KLiH₂O₂ [Amm2, no. 38] (under an applied pressure of 6 GPa) was studied in HSE06@PBE, where its calculated band gap equals 5.28 eV.
BaHfInSn₂ [Cmmm, no. 65] was studied in DFT-PBEsol (remark: doubtful: it includes the strain energy of another functional's geometry), where its formation enthalpy equals -0.30 eV/atom.
Zr7P4O8 [P-1] was studied in PW91, where its calculated direct band gap equals 0.825 eV.
Within DFT (r2SCAN), Ta3Mg [Pm-3n] is found to have a volume of 18.2 Å³/atom.
Experimentally, IrSi (Pnma) has a density of 13.065 g/cm³ (X-ray). Within DFT-PBEsol, IrSi [F-43m, no. 216] is found to have a ρ of 9.810 g cm⁻³, an average distance from each atom to its closest neighbor of 2.296 Å, an a of 5.303 Å and a shortest distance between iridium and a neighbouring atom of 2.296 Å.
Within DFT (LDA), ZrSnSe₄ [P-4m2, no. 115] (under an applied pressure of 1 GPa) is found to have a volume of 23.7 Å³/atom.
Within DFT-PBE, a freestanding sheet of In₄SSe₂Te₃ (using the Sb₄SSe₂Te₃ cell parameters) is found to have an average distance from each atom to its closest neighbor of 2.687 Å, a thickness between the outermost atoms of 7.157 Å and a ⟨d⟩ from the In site to its 6 NNs of 3.022 Å.
Within SevenNet-l3i5 (machine-learned potential), CuNi₂O₃ [C2/m, no. 12] is found to have a volume of 9.5 Å³/atom.
Within CHGNet 0.3.0 (machine-learned potential), Ce2SnS5 [Pbam] (-0.5% biaxial strain in the (100) plane) (remark: doubtful: it relaxed to a cell whose proportions differ from the given one's by over 8%) is found to have a volume of 22.2 Å³/atom.
HfZr₂TiO₈ [R3m, no. 160] was studied in SevenNet-0 (machine-learned potential), where its formation enthalpy equals -3.24 eV/atom.
tetragonal Pt₂Si was studied in DFT-PBEsol (remark: without LO-TO splitting), where its ω_max(Γ) equals 344 cm⁻¹.
GaAl₃O₆ [Pm, no. 6] was studied in SevenNet-l3i5 (machine-learned potential), where its formation enthalpy equals -2.64 eV/atom.